DFT results

[r2SCAN] Y₈C₃N (R3̄m, No. 166), (0001)-oriented surface: electron work function = 3.74 eV
[r2SCAN+rVV10] Ta₃Pd₂ (R3̄m, No. 166), (011̄5)-oriented surface: electron work function = 4.60 eV
[r2SCAN] HfPdAu₂ (Pmmn, No. 59), (021)-oriented surface: electron work function = 4.60 eV
[r2SCAN] Y3Co3Ga8 (Immm), (012) surface: electron work function = 3.67 eV
[r2SCAN] Ta₄BeAl (P4/mcc, No. 124), (110)-oriented surface: electron work function = 3.91 eV
[r2SCAN] ThIr₂Si₂ (P4/nmm, No. 129), (100)-oriented surface: electron work function = 4.23 eV
[r2SCAN] FeCo₂B (Pnma, No. 62), (021)-oriented surface: electron work function = 4.61 eV
[r2SCAN] Mg2CoAl8 (P4/mmm), (101) surface, no spin: electron work function = 4.12 eV
[r2SCAN] MgPd2 (Pnma), (010) surface: electron work function = 4.25 eV
[r2SCAN+rVV10] Ac₃Zn₂Si₄ (C2/m, No. 12), (310)-oriented surface: electron work function = 3.41 eV
[r2SCAN] Mo₅Mn (P4/mmm, No. 123), (210)-oriented surface: electron work function = 4.06 eV
[r2SCAN] Cu₅GeP (P4/mmm, No. 123), (100)-oriented surface: electron work function = 4.50 eV
[r2SCAN] ScNiSn (Pnma, No. 62), (100)-oriented surface, ISPIN = 1: electron work function = 2.93 eV
[r2SCAN] Hf₅Te₄ (I4/m, No. 87), (110)-oriented surface: electron work function = 3.47 eV
[r2SCAN] La₁₂Ni₆Sb (Im3̄, No. 204), (211)-oriented surface, ISPIN = 1: electron work function = 2.69 eV
[r2SCAN] Hf2TiN (Cmmm), (110) surface: electron work function = 3.91 eV
[r2SCAN] HfZr₄O (C2/c, No. 15), (100)-oriented surface: electron work function = 3.57 eV
[r2SCAN] Sr₂BiO₄ (Pbam, No. 55), (130)-oriented surface: electron work function = 4.52 eV
[r2SCAN] Heusler Co₂MnGa (Fm3̄m, No. 225), (210)-oriented surface: electron work function = 4.31 eV
[r2SCAN] YAl (Pm-3m), (310) surface: electron work function = 3.40 eV
[r2SCAN] Hf₂Sn (Pnma, No. 62), (101)-oriented surface: electron work function = 4.16 eV
[r2SCAN] Pt4Cu3Ge (I4/mmm), (112) surface: electron work function = 4.88 eV
[r2SCAN+rVV10] AuPb₃ (I4̄2m, No. 121), (110)-oriented surface: electron work function = 3.88 eV
[r2SCAN] Sr₂Ag₁₂Al₅ (R3̄m, No. 166), (101̄0)-oriented surface: electron work function = 3.81 eV